DFT results

- aluminum nitride, O_N–Ge_Al pair, charge -1, spin 1/2, about C1 symmetry, nucleus: Al with 4 N at 1.87 to 1.90 Å, 5.04 Å from the atom with the most spin: PBEsol on HSE06 geometries (remark: this charge is never the stable one; the isotropic part lacks core polarization) ²⁷Al isotropic hyperfine coupling constant 18.1 MHz, ²⁷Al anisotropic hyperfine constant b (A∥ = a + 2b) 1.03 MHz